Calculated properties

With LDA, we obtain for Si substituting for Sb in SnSbTe3 [P21/m] (1 in 8) an electronic density of states near the Fermi level (within about 0.4 eV) of 0.429 states/eV per atom. Calculations on the (11-20) surface of BaNiF6 [R-3m] (11.0 Å film) with HSE06 yield an E_surf of 0.22 J/m^2. Calculations on Nb-site Cu (Cu_Nb) in cubic Nb3Sn (substituted fraction x = 1/24) with HSE06 yield an energy of substitution of 0.53 eV. Calculations on Bi7SbP6Se2 [Cm] with PBEsol yield an electronic density of states near the Fermi level (within about 0.4 eV) of 0.397 states/eV per atom and a formation energy referenced to the Pm phases of Bi4P3Se and Sb4P3Se of 2.635 meV per atom.